{"formula": "thallium palladium sulfide TlPd2S3", "sg": "#166", "xc": "r²SCAN", "hole effective mass mh* in the (001) plane [mₑ]": 2.3, "effective mass of holes in the c direction [mₑ]": 0.33}
{"formula": "C22H20CuN4O6", "sg": "#2", "xc": "r2SCAN+rVV10", "effective mass of holes in a direction inclined at 2° to [1−10] [mₑ]": 21}